Calculations on the v_{Sn} defect in tetragonal SnZn2SiAs4 (I-4) (under the most favorable growth conditions for the defect) with r2SCAN with HSE06 band edges (remark: further charges may be stable) yield a formation energy with Fermi level in mid gap of 2.28 eV. With r2SCAN with HSE06 band edges, we obtain for Al vacancy in CaAlTaO5 (C2/c) (in the growth that favours it most) a formation energy with Fermi level in mid gap of 2.31 eV. With r2SCAN with HSE06 band edges, we obtain for interstitial O in Y6SeO12 (R-3) (in equilibrium with the phases into which the crystal would decompose) a formation energy with Fermi level in mid gap of 2.17 eV. With r2SCAN with HSE06 band edges, we obtain for Mg on Li's site in Li3NbO4 (I-43m) (in the growth that favours it most) (remark: further charges may be stable) a formation energy with Fermi level in mid gap of -1.00 eV. Calculations on interstitial H in Ba6SnNb4O18 (R-3m) (in the growth that favours it most) with r2SCAN with HSE06 band edges yield a formation energy with Fermi level in mid gap of 0.05 eV. Calculations on the Sn_{i} defect in chalcopyrite SnMgSb2 (under the most favorable growth conditions for the defect) with r2SCAN+rVV10 with HSE06 band edges (remark: further charges may be stable) yield a formation energy with Fermi level in mid gap of 1.88 eV. Calculations on the v_{O} defect in monoclinic MgSrBaSi2O7 (P21) (Wyckoff 2a (0.24, 0.69, 0.13), at the chemical potential limit that most favors the defect) with r2SCAN with HSE06 band edges (remark: further charges may be stable) yield a formation energy with Fermi level in mid gap of 1.18 eV. With r2SCAN with HSE06 band edges, we obtain for Sb on Te's site in BeTe (F-43m) (in the growth that favours it most) (remark: further charges may be stable) a formation energy with Fermi level in mid gap of 0.43 eV. Calculations on the Al_{Si} defect in monoclinic Ge2SiS4 (P21/c) (under the most favorable growth conditions for the defect) with r2SCAN+rVV10 with HSE06 band edges yield a formation energy with Fermi level in mid gap of 0.19 eV. Calculations on La on Ba's site in Ba2BiInSe5 (Cmc21) (site 4a at 0 0.11 0, in the growth that favours it most) with r2SCAN+rVV10 with HSE06 band edges yield a formation energy with Fermi level in mid gap of -0.19 eV. With r2SCAN with HSE06 band edges, we obtain for the O_{i} defect in α-magnesium pyrovanadate (under the most favorable growth conditions for the defect) a formation energy with Fermi level in mid gap of 2.61 eV. With r2SCAN with HSE06 band edges, we obtain for the v_{O} defect in rhombohedral SmRbO2 (R-3m) (under the most favorable growth conditions for the defect) (remark: further charges may be stable) a formation energy with Fermi level in mid gap of 0.72 eV.